| formula | space group | system | method | remark | result |
|---|---|---|---|---|---|
| Ti2Ru | I4/mmm | (001) surface | DFT (r2SCAN) | - | surface energy γ 2.12 J/m2 |
| TiNb2 | Cmcm | - | DFT (PBEsol) | - | atomic volume 17.1 Å^3/atom |
| ReO2F3 | Cmce | - | G0W0 with the Bethe-Salpeter equation (from r2SCAN) | - | theoretical optical bandgap at the G0W0/BSE level 3.43 eV; energy of the lowest-lying direct excitonic state at the G₀W₀+BSE level 3.43 eV; theoretical exciton binding energy included in the optical gap 3.73 eV |
| Tb2Ni2Sn | P4/mbm | - | DFT (r2SCAN) | - | theoretical density 9.31 g/cm^3; ΔE vs. competing phases 22 meV/atom; density of states at the Fermi level 0.54 per eV per atom |
| Pt18Sn12Sb24Cl | P1 | no spin | DFT (r2SCAN) | - | theoretical density 10.07 g/cm^3; atomisation energy per atom 4.18 eV/atom; density of states at the Fermi level 0.264 per eV per atom |
| CaNiBN | P4/nmm | - | DFT (PBEsol) | - | incompressibility 141 GPa |
| CsK3Li12Si4O16 | I4/m | (101) surface plane | DFT (r2SCAN) | may be polar | surface energy γ 0.69 J/m2 |
| double perovskite barium manganese tungstate | Fm-3m | - | r2SCAN+U | - | incompressibility 135 GPa |
| PrVO4 | P21/c | - | r2SCAN+rVV10 | - | atomic volume 13.4 Å^3/atom |
| CuTaO3 | Cmcm | - | hybrid DFT (HSE06) | - | atomic volume 11.1 Å^3/atom |
| Ga2(SO4)(TeO3)(OH)2 | P21/m | - | DFT (r2SCAN) | - | r2SCAN-calculated ε_inf 3.21 |
| aluminium monosulfide | R3m | Co_{i} center | r2SCAN+rVV10, against HSE06's band edges | - | donor ionization energy 1.49 eV; acceptor level position above Ev 2.13 eV; depth of the defect's deepest level from the nearer band edge 0.72 eV |